formula & space group & system & functional & remark & result \\
\hline
Hf (hafnium) & P6$_3$/mmc & Cl trapped at a vacancy, equilibrated vacancies, P_Cl$_2$ = 1 bar, provided no compound phase forms & DFT-r2SCAN & not checked against measurements & log10 of the chlorine solubility (atoms per host atom) at 100 °C -12.9; log10 of the chlorine solubility (atoms per host atom) at 400 °C -8.8; log10 of the chlorine solubility (atoms per host atom) at 800 °C -6.9 \\
H-passivated AlN(0001) & - & reaction InCH3(g) + H* → InH(CH3)* (insertion in a surface bond) at a surface Al atom, H on 3 of every 4 surface atoms, 1.00 nm² slab cell & ωB97M-V//r2SCAN+rVV10 & not checked against measurements; a lower path may exist; other bonds change too & reverse reaction barrier 1.85 eV \\
BN & F-43m & S on N's site next to interstitial H, charge 0, atom: S with 4 B at 1.77 to 2.00 Å, part of the defect & r2SCAN ΔSCF & such values missed their lab check, which had only other elements & S 2p core-level binding energy shift relative to substitutional S on the N site in charge state +1 -1.67 eV; S 2p BE shift due to initial-state effects, relative to the S-on-N defect at q = +1 -1.63 eV; final-state relaxation contribution to the S 2p BE shift (reference: S on the N sublattice at charge +1) -0.04 eV \\
ordered Hf$_{0.5}$Zr$_{0.5}$O$_2$ & Pc & Si$_{\mathrm{Hf}}$–Ta$_{\mathrm{Hf}}$ pair, ordered alloy, lowest-energy configuration for each charge state & DD-r2SCAN & not checked against measurements & lowest principal elastic dipole moment at charge +1 and E$_F$ = E$_v$ (positive sign: defect expands the lattice) -15.3 eV; middle eigenvalue of the elastic dipole tensor, charge state +1, E$_F$ at the valence band maximum (positive for lattice expansion) -3.2 eV; largest principal value of the elastic dipole tensor in charge state +1 with the Fermi level at the VBM (positive for lattice expansion) 7.4 eV \\
Ni$_2$Al$_3$ thermal ALD (Ni(CH2CHCH2)Cp/purge/Al(C$_2$H$_5$)$_3$/purge) on Al-terminated Ni$_2$Al$_3$(10$\bar{1}$1) & - & doses: 10 Pa for 2 s then 100 Pa for 10 s, with 5 s purges & a mean-field microkinetic model on r2SCAN+rVV10//rev-vdW-DF2 (worse than guessing on published processes) & this model missed its lab check; growth from the precursor alone may be false; the model has no sink for the precursor's carbon, so any that stays limits growth; no growth of Ni2Al3, with solid C favoured; that may be false, as this functional puts deposition too far uphill & net growth per cycle of aluminum at a deposition temperature of 100 °C 0.00 atoms/nm²; net growth per cycle of nickel at a deposition temperature of 100 °C 0.00 atoms/nm² \\
the aqueous cleavage of the Si-N bond of Si(NH2)2F-NHSiH3 (a cluster model of silicon nitride) by HF2⁻ & - & 6 further explicit waters, etchant at 1 mol/L, associative path & ωB97M-V/SMD//B3LYP-D4 & this method missed its lab check; probably overstates the barrier, as another protonated group would leave first; another path, with a much lower barrier, may be taken instead; ωB97M-V's Si-N barriers are far below those from measured etch rates & contribution of the gas-phase electronic energy to Δ‡G at T = 25 °C 69.5 kJ mol⁻¹; contribution of implicit solvation to the free energy of activation at 25 °C 4.1 kJ mol⁻¹; ZPE part of the Gibbs barrier (25 °C) -13.4 kJ mol⁻¹; thermal enthalpy component of the free energy barrier at 25 °C 0.4 kJ mol⁻¹; −TΔS‡ at 25 °C -2.4 kJ mol⁻¹ \\
the reaction CH3CH(CH2)CH3* → CH3C(CH2)CH3* + H* on Al/Cu-terminated η2-CuAl(001) (axes b < c < a) & - & - & optB88-vdW//rev-vdW-DF2 & not checked against measurements & energy of reaction with all species adsorbed separately 0.17 eV \\
F-covered GaAs(110) at a coverage of 11.8 F atoms/nm², starting from the clean surface & - & reaction F(g) → F(surface), 1.35 nm² slab cell & r2SCAN+rVV10 & this method missed its lab check on metals; a rebuilt layer, which a real surface needn't reach & mean differential reaction energy over the range from zero to this coverage -4.39 eV \\
a-InZnO (In:Zn = 5:1) & - & O atom (neighbours In at 2.10 Å (which has 5 O), In at 2.14 Å (5 O), In at 2.19 Å (5 O); 3.18 Å from the defect) at an O vacancy (charge +2; the missing O was bonded to 3 In; nearest metals In at 2.3 Å, In at 2.5 Å, In at 3.2 Å, In at 3.6 Å and In at 3.7 Å), broadened by 1 eV, energy scale aligned to the experimental peak of ZnO & r2SCAN with a full core hole & such values missed their lab check; a learned potential made the glass; includes a lasting rearrangement of the glass & position of the 5th of 5 absorption peaks at the O K edge 545.6 eV \\
hydroxylated (0001) surface of wurtzite ZnO with 5.6 bridging OH groups per nm² & - & surface O atom (bonded to H and 2 Zn; donating an H bond to O; 0.1 Å above the adsorbate-free surface's top heavy atom) beside the adsorbed product of the step O-In(NMe2)2* + H2O → O-In(NMe2)(OH)* + HNMe2 (earlier: In(NMe2)3 monomer binds at O-H and loses NMe2 as HNMe2), surface concentration Γ = 0.92 nm⁻² & r2SCAN on r2SCAN+rVV10 geometries & the slab has an unscreened polarization field; the product may have lower forms & net Bader charge of the oxygen atom in the ground state -1.29 e; Bader charge on O in the core-hole state, including the charge of the hole -0.85 e \\
TS of the protolysis CrO$_2$Cl$_2$(g) + H$_2$O$_2$(g) → CrO$_2$(OOH)Cl(g) + HCl(g) & - & singlet reaction channel & ωB97X-D3(BJ) & - & length of the forming H–Cl bond 1.70 Å; Mayer bond order of the developing hydrogen–chlorine bond 0.37 \\
amorphous Ga-Zn oxide (Ga:Zn = 2:1) & - & O atom (bonded to 2 Ga and 1 Zn; 2.99 Å from the defect) at an O vacancy holding one H (charge +1; as H on metal; the missing O was bonded to 2 Ga and 1 Zn; nearest metals Ga at 1.6 Å, Zn at 1.9 Å, Ga at 2.1 Å, Zn at 3.4 Å and Zn at 3.7 Å) & DFT-r2SCAN & not checked against measurements; a learned potential made the glass; without the cell's charged background, about 0.2 eV higher per unit of positive charge; with the core hole its sign may differ & initial-state oxygen 1s core-electron binding energy minus its mean value in the film without defects 0.22 eV; defect-induced initial-state shift in the O 1s binding energy of the same atom -0.12 eV \\
surface reaction CH$_3$NC(CH$_3$)O(ads) + O(ads) → CH$_3$C(O)NCH$_2$(ads) + OH(ads) on Co(0001) & - & - & optB88-vdW//rev-vdW-DF2 & not checked against measurements & energy of reaction with all species adsorbed separately 0.38 eV \\
dimerized Si$_{0.5}$Ge$_{0.5}$(100)-(2×1) with all dimer atoms singly capped by hydrogen & - & etch step Cl2(g) → Cl (on the site's neighbour Ge) + Cl (on the site's own Si), with the surface's Si-Ge parted (the first reaction of Cl2 near the Si-Si back bond of (*Ge)(*GeH)(*Si)SiH), at a site with one Si that starts bonded to H at 1.49, Si at 2.36, Ge at 2.40 and Ge at 2.45 Å, 1.22 nm² cell & RPBE//r2SCAN+rVV10 & not checked against measurements; one random arrangement of the alloy & pre-reaction adsorption energy (negative = favorable) 0.08 eV; product energy minus the sum of the isolated reactant energies -2.40 eV \\
a-GaZnO (Ga:Zn = 5:1) & - & O atom (bonded to 2 Ga and 1 Zn at 1.88 to 2.00 Å), quenched sample no. 8, free of defects & LAK on r2SCAN geometries & such values missed their lab check; a learned potential made the glass & NQCC C_Q for ¹⁷O 5.17 MHz \\
W diffusion along the Σ11 (332)[1-10] symmetric tilt grain boundary in bcc Mo & - & - & DFT-PBEsol & the same calculation in r2SCAN missed its lab check & segregation energy relative to the most stable site in bulk Mo (negative = favourable) 0.01 eV \\